## Si(001) surface covered with SiO2, Si dangling bond (backed by three Si, a model of the Pb1 centre) with Al in place of the Si near the interface, in the silicon, 0.7 Å away from interface 2
HISS results
remark: one site in one model; a hybrid's energy for a metal is a doubtful reference; not checked against measurements
passivation reaction energy (negative if exothermic) exchanging atoms with fcc Al and Si (Fermi level at mid-gap of Si): -0.25 eV

## Si dangling bond (backed by two Ge and one O) with Al in place of the Si near the interface of HfO2/SiO2 on Si0.75Ge0.25(001) strained to Si, 0.4 Å into the Si0.75Ge0.25 from interface 4, lower (001) face of Si0.75Ge0.25 against SiO2
HISS results
remark: one site in one model; a hybrid's energy for a metal is a doubtful reference; not checked against measurements
passivation reaction energy (negative if exothermic) exchanging atoms with fcc Al and Si (Fermi level at mid-gap of Si0.75Ge0.25): -0.81 eV